Computed values

* Hf3S2Se2Te2, As at the Te position (As_{Te}) in a sheet, 1 in 6: MACE-MPA-0 (machine-learned potential) energy of substitution 1.0 eV
* GaP (P3m1), Te at the P position (Te_{P}), 1 in 18: LDA (remark: doubtful: it includes the strain energy of another functional's geometry) energy of substitution 1.3 eV
* Ga5AlP3As3 (Pm), Bi substituting for As (site 2 of 3), 1 in 6: PET-OMat-S (machine-learned potential) energy of substitution 1.5 eV
* In2AlN3 (P3m1), C at the N position (C_{N}) (site 6 of 6), 1 in 18: PBEsol+D3(BJ) (remark: doubtful: it includes the strain energy of another functional's geometry) energy of substitution 4.1 eV
* ordered In0.625Al0.375P0.5As0.5 (P1), Cd at the In position (Cd_{In}) (site 2 of 5), 1 in 10: PBE (remark: doubtful: it includes the strain energy of another functional's geometry) energy of substitution 0.8 eV
* TiMoN2 (P-6m2), S substituting for N, 1 in 18: PBEsol energy of substitution 3.0 eV
* ordered Sn0.5Ge0.5 (R-3m), Ta at the Sn position (Ta_{Sn}), 1 in 14: PBEsol energy of substitution 3.2 eV
* sulvanite-type Cu3TaS4, Ni at the Cu position (Ni_{Cu}), 1 in 12: PET-OMat-S (machine-learned potential) energy of substitution 0.4 eV